Simulation summary

transition-state theory on rev-vdW-DF2//r2SCAN+rVV10 run on clean TiN (100) facet, bis(ethylcyclopentadienyl)ruthenium adsorbed on a full inhibitor layer of 1,2,4-triazole (bound by triazole → C2H2N3* + ½ H2; 5.6 per nm²), 1.78 nm² supercell, gas pressure 10 Pa (remark: not checked against measurements; with estimated vibrations) finished: log10 of the equilibrium fractional coverage by the intact molecule, ignoring reactions (250 °C) = -6.1
HSE06 run on Ge4Se3S in P-1, chlorine substitutional on selenium, ordered alloy, Wyckoff position 2i, coordinated by 3 Ge at an average distance of 2.56 Å (remark: this method missed its lab check) finished: transition level above valence band (+1/-1) = 1.27 eV, transition level below conduction band (+1/-1) = 0.19 eV
r2SCAN run on InGaZnO4 in a low-density amorphous state at 4.75 g/cm³, Zn atom (bonded to 4 O; 3.91 Å from the defect) at interstitial H (charge -1; as H on metal; nearest metals Ga at 1.5 Å, Ga at 3.6 Å, Ga at 3.6 Å and Zn at 3.9 Å) (remark: such values missed their lab check; a learned potential made the glass; usually not the lowest form at this charge) finished: quadrupole coupling C_Q of ⁶⁷Zn = -21.8 MHz, field-gradient asymmetry η = 0.63
HSE06-D3(BJ)//r2SCAN+rVV10 run on amorphous SiO2 with 4.1 OH per nm², reaction O-H* + Ru(EtCp)2 → O-Ru(EtCp)* + EtCpH (Ru(EtCp)2 = bis(ethylcyclopentadienyl)ruthenium) at a full inhibitor layer of acetylacetone (enol) (bound by Hacac → C5H7O2* + H*; 0.7 per nm²), 1.45 nm² cell (remark: not checked against measurements; one patch of a glass that a learned potential made; the slab has a lower form) finished: transition-state energy (relative to the separated reactants) = 1.01 eV, activation barrier (from the adsorbed state) = 2.16 eV, reaction energy (from the separated reactants to the adsorbed products) = -0.08 eV, reaction energy (from the separated reactants to the separated products) = 1.89 eV
r2SCAN+rVV10 run on glassy Hf2Si2O5N2, reaction Si-O + HF → Si-F + H-O of one molecule with one Si-O bond, at one 1.59 Å bond picked as typical, with the attacked Si bonded to 2 O and 2 N, and the leaving O to 1 Si and 1 Hf at an angle of 171° to the bond, at the transition state (remark: a learned potential made the glass; other bonds change too; the attacked bond doesn't fully break) finished: distance from the attacked Si to the leaving O = 1.70 Å, distance from the attacked Si to the molecule's F = 2.01 Å, distance from the molecule's F to the transferred H = 1.48 Å, distance from the leaving O to the transferred H = 1.02 Å
rev-vdW-DF2//r2SCAN+rVV10 run on Si(110) with H termination away from the reaction site, reaction SnCl4(g) → SnCl3* + Cl* (dissociative adsorption) at two top atoms that surface each other across a trough (bare Si and bare Si), A = 1.25 nm² per surface cell (remark: not checked against measurements) finished: reaction energy (from the separated reactants to the product) = -3.15 eV
HSE06 on r2SCAN geometries run on amorphous In-Ga-Zn oxide (In:Ga:Zn = 1:4:1), O atom (neighbours Ga at 1.89 Å (which has 3 O), In at 2.15 Å (5 O), In at 2.15 Å (5 O), Ga at 2.25 Å (5 O); 2.53 Å from the defect) at an O vacancy (charge +1; the missing O was bonded to 1 In and 2 Ga; nearest metals Ga at 1.7 Å, In at 2.2 Å, Ga at 2.7 Å, In at 3.4 Å and Ga at 3.4 Å) (remark: a learned potential made the glass; this form is never the stable one in HSE06) finished: net s spin on the atom (in its PAW sphere) = 0.011 electrons, net p spin on the atom (in its PAW sphere) = 0.059 electrons
rev-vdW-DF2 run on cyclo[CH(SiI2)CHCHCHCH] adsorbed on Si-terminated MnP-type RhSi(011) (axes b < a < c) finished: net Bader charge on the adsorbate = -0.94 e, work function change on adsorption (one adsorbate per 1.58 nm²) = -0.33 eV, highest harmonic wavenumber of the adsorbate = 3098 cm-1
DD-PBE0 on r2SCAN geometries run on Ni-atom interstitial in amorphous SiCN:H film material with hydrogen concentration of 39 at.%, q = 0, mean over supercells (remark: not checked against measurements; the glass is a bond-switching model; a saddle is unconfirmed) finished: barrier to migrate 10 Å from its lowest site = 1.77 eV
r2SCAN molecular dynamics run on adsorbate-free monoclinic HfO2(-111), recoil ejection of O from the surface, O sitting 0.46 Å below the top atom, 3-fold coordinated to substrate Hf, one run after a 10.77 eV kick straight out along the normal, lateral cell area 1.31 nm², 0 K finished: force pulling the O back (at 4.81 fs) = 4.14 eV/Å, force pulling the O back (at 10.15 fs) = 5.63 eV/Å, force pulling the O back (at 15.52 fs) = 5.12 eV/Å, force pulling the O back (at 23.76 fs) = 2.34 eV/Å, force pulling the O back (at 33.86 fs) = 1.22 eV/Å, force pulling the O back (at 43.55 fs) = 0.83 eV/Å
HSE06 on r2SCAN geometries run on In-Ga-Zn oxide (amorphous, 2:1:1 metal atomic ratio), Zn atom (bonded to 5 O; 3.23 Å from the defect) at interstitial H (charge -1; as a hydroxyl; nearest metals Ga at 2.4 Å, Ga at 2.7 Å, In at 2.7 Å, Ga at 2.8 Å and Ga at 3.1 Å) (remark: such values missed their lab check; a learned potential made the glass; the structure isn't a minimum in HSE06; it may ionize in a larger cell; metals trap two of the electrons, and in HSE06 such forms are almost never as stable as charge +1) finished: quadrupole coupling C_Q of ⁶⁷Zn = 17.7 MHz
HSE06 run on amorphous indium zinc oxide (1:3 In:Zn) with one O replaced by Cl (remark: a learned potential made the glass; not checked against measurements; some sites trap no further electrons; some of its traps are shallow in r2SCAN, and may ionise in a larger cell) finished: standard deviation over sites of the transition level (+1/-1) = 0.40 eV